First-principles data

AgI3RbTl in P2_1/m, #11 | r2SCAN+rVV10 | Vzz(Ag) -1.10 ×10²¹ V/m² | electric field gradient asymmetry η at the silver nucleus 0.83
BiLiMgO4 in Imma, #74 | r2SCAN | Vzz(Li) -0.026 ×10²¹ V/m² | electric field gradient asymmetry η at the lithium nucleus 0.16 | absolute value of eQV_zz/h at the lithium nucleus 0.025 MHz | highest-frequency Li NQR line 0.012 MHz | Vzz(Bi) -42.0 ×10²¹ V/m² | electric field gradient asymmetry η at the bismuth nucleus 0.54